Formula & Space group & Case & Method & Result \\
\hline
PbCd₂Se₂Te & P3m1 & - & PET-OMAD-S (machine-learned potential) & lowest ω_opt(Γ) (< 0 if imaginary) 31.11 cm^-1 \\
Ag₂ZnI₄ & Aem2 & - & GFN1-xTB (tight binding) & lowest ω_opt(Γ) (< 0 if imaginary) 26.65 cm^-1 \\
Ti₂N₂S & Cmc2₁ & -2% uniaxial strain parallel to [001] & DFT-PBEsol & lowest ω_opt(Γ) (< 0 if imaginary) 68.38 cm^-1; one-third of the trace of the high-frequency dielectric tensor 8.141; isotropically averaged refractive index n(λ → ∞) 2.853 \\
Hf₂VIn & P4/mmm & - & N12 & lowest ω_opt(Γ) (< 0 if imaginary) 103.3 cm^-1; reflectance at 589 nm 56.08 %; RI at 589 nm 4.783; k (589 nm) 3.181; RI at 193 nm 1.049; k (193 nm) 2.041 \\